At the DFT (PBEsol) level, monoclinic ordered Mg0.5Cd0.5ZnSiO4 (C2) shows an average electron effective mass of 0.34 m_e.